Computed values

r²SCAN predicts that Li$_2$LaSiN$_3$ (C2/m) has a calculated least direct gap of 1.99 eV.

HSE06 predicts that NaAlSnS$_4$ (I$\bar{4}$) has a calculated least direct gap of 3.91 eV.

r²SCAN predicts that Al$_4$As$_2$O$_9$ (Pbam) has a formation energy of -2.64 eV/atom.

r²SCAN+rVV10 predicts that RbTa3Te3 (P21/m) has a density of 8.27 g/cm³, an energy above competing phases of 9 meV/atom, a cohesive energy of 5.31 eV/atom and a states at Fermi level of 0.50 per eV per atom.

r²SCAN gives zinc germanium phosphide (Pmc2$_1$) a net magnetic moment of 0.00 μB/atom.

r²SCAN gives K$_3$TaSe$_4$ (I$\bar{4}$3m) a net magnetic moment of 0.00 μB/atom.

r²SCAN+rVV10 gives HoSbTe (P4/nmm) (remark: 4f levels left out) a calculated band gap of 0.00 eV.

r²SCAN predicts that Li$_2$InSb (Fm$\bar{3}$m) has a density of 4.95 g/cm³, a cohesive energy of 2.47 eV/atom and a states at Fermi level of 0.016 per eV per atom.

r²SCAN predicts that spinel Y$_2$CdS$_4$ has a density of 3.90 g/cm³, an energy above competing phases of -2 meV/atom and a cohesive energy of 4.97 eV/atom. Experimentally, Y2CdS4 (Fd-3m) has a density of 3.94 g/cm³ (spinel, X-ray density).

r²SCAN+rVV10 gives NaTaSi$_2$P$_4$ (R3m) a formation energy of -0.44 eV/atom.

r²SCAN gives LiAg$_2$Al$_5$ (R$\bar{3}$m) a density of 4.60 g/cm³, an energy above competing phases of 68 meV/atom, a cohesive energy of 3.20 eV/atom and a states at Fermi level of 0.31 per eV per atom.

HSE06+D3 gives LaBi$_2$Te$_2$I$_5$ (Pm) a calculated band gap of 1.74 eV.

r²SCAN+rVV10 gives LiB2CN (Pmma) a net magnetic moment of 0.00 μB/atom.

HSE06 gives CuAsTe$_2$ (P3m1) a calculated band gap of 0.89 eV.

an independent-particle absorption spectrum (r²SCAN+D4, shifted to HSE06's gap) predicts that Cd$_3$Ti$_4$S$_8$Cl$_6$ (P$\bar{3}$) has a photon energy at which absorption reaches 1 per μm of 0.85 eV, an electronic permittivity by independent particles of 8.25, a long-wave birefringence by independent particles of 0.849, a long-wave refractive index by independent particles of 2.87 and a calculated height of the onset of absorption above the band gap of 0.10 eV.

linear response in r²SCAN gives Sr3Hg2 (P4/mbm) an electron-phonon coupling λ in r2SCAN of 0.43.